Calculations on random substitution of molybdenum by ruthenium in molybdenum in Im$\bar{3}$m, cubic (concentration of 6.0 per 100 host sites) with PBEsol yield a shortest distance from Ru to the nearest Ru of 2.83 Å, a shortest distance from Ru to the nearest Mo of 2.60 Å and a shortest distance from Mo to the nearest Mo of 2.61 Å.